[scalar-relativistic r2SCAN] pair of neutral Ne and Hg atoms in vacuum, lowest-energy state found, ratio of the interatomic potential to the unscreened nuclear repulsion (remark: not checked against measurements): screening function Φ(R = 0.6 Å) = 0.0355, screening function Φ(R = 0.7 Å) = 0.0244, screening function Φ(R = 0.8 Å) = 0.0171, screening function Φ(R = 0.9 Å) = 0.0122, screening function Φ(R = 1 Å) = 0.00882, screening function Φ(R = 1.1 Å) = 0.00637
[transition-state theory on rev-vdW-DF2//r2SCAN+rVV10] bare W(110), reaction SiH3(NiPr2) → SiH2(NiPr2)* + H* (SiH3(NiPr2) = (diisopropylamino)silane) at a full inhibitor layer of (dimethylamino)trimethylsilane (bound by SiMe3(NMe2) → SiC5H14N* + ½ H2; 2.0 per nm²), 1.48 nm² cell, gas at 10 Pa (remark: not checked against measurements; an unconfirmed saddle; other bonds change too; the inhibitors move aside, over an unknown barrier; with estimated vibrations): log10 of the net rate per site in s⁻¹ at 150 °C, ignoring competing reactions = 4.3, log10 of the net rate per site in s⁻¹ at 250 °C, ignoring competing reactions = 4.3, log10 of the net rate per site in s⁻¹ at 350 °C, ignoring competing reactions = 4.3
[BEEF-vdW on rescaled rev-vdW-DF2 geometries] Al-terminated θ-CuAl2(001) surface with one Al atom at 2.3 Å depth replaced by P (remark: the same calculation in rev-vdW-DF2 missed its lab check on pure metals): ΔE for host + PH3(g) → host with P in place of one Al + 3/2 H2(g) + Al(s) = 0.52 eV, segregation energy ΔE_seg referenced to a like site 4.7 Å beneath the surface (negative values favour this site) = 0.01 eV
[RPBE//r2SCAN+rVV10] pristine TiN(100), inhibitor layer of dichlorodimethylsilane (bound by SiMe2Cl2 → SiC2H6Cl* + Cl*), simulation cell cross-section 1.78 nm² (remark: r2SCAN+rVV10 missed its lab check on layers' densities and losses; its electronic state is in doubt): differential reaction energy per molecule between coverages of 0 and 0.6 nm⁻² = -0.01 eV, differential reaction energy per molecule between coverages of 0.6 and 1.1 nm⁻² = 0.17 eV, differential reaction energy per molecule between coverages of 1.1 and 1.7 nm⁻² = 0.35 eV, differential reaction energy per molecule between coverages of 1.7 and 2.2 nm⁻² = 2.09 eV
[r2SCAN+rVV10//rev-vdW-DF2] Mo(CH3C(CH2)(CH3)N)((CH3)3CN)Cl2 adsorbed on Mo(110) (remark: the same calculation in rev-vdW-DF2 missed its lab check): ΔEf (vs. Mo(s), CH4(g), NH3(g), HCl(g), H2(g)) = 0.01 eV
[r2SCAN+rVV10] hydroxylated wurtzite ZnO(0001), with 5.6 bridging OH per nm², reaction O-H* + WF6 → O-WF5* + HF (first ligand exchange), 1.08 nm² cell (remark: the polar slab has an unscreened field): transition-state interatomic distance of the H–F bond made in the reaction = 1.17 Å, transition-state interatomic distance of the W–O bond made in the reaction = 1.93 Å, d(O–H) at the TS (bond cleaved) = 1.17 Å, d(W–F) at the TS (bond cleaved) = 2.35 Å, lower bound on the imaginary mode frequency at the first-order saddle point = 555 1/cm
[HSE06 + Boltzmann transport with a constant mean free path] Pd2Tl (Pnma), r²SCAN geometry, b < a < c setting (remark: not checked against measurements): transverse ordinary magnetoresistance Δρ/ρ0 (three-axis mean, B × mean free path = 100 T·nm) = 2.3 %, transverse ordinary magnetoresistance Δρ/ρ0 (three-axis mean, B × mean free path = 1000 T·nm) = 51 %, three-axis-averaged longitudinal orbital magnetoresistance at Bλ = 100 T·nm = 1.6 %, three-axis-averaged longitudinal orbital magnetoresistance at Bλ = 1000 T·nm = 31 %
[a collision-limit estimate on CCSD(T)//PBE0-D3(BJ)] gas-phase reaction ScCp2Cl → ScCp2 + Cl (remark: not checked against measurements): log10 of an upper bound on the high-pressure rate constant in s⁻¹ at 200 °C = -37.3, log10 of an upper bound on the high-pressure rate constant in s⁻¹ at 300 °C = -27.9, log10 of an upper bound on the high-pressure rate constant in s⁻¹ at 400 °C = -21.2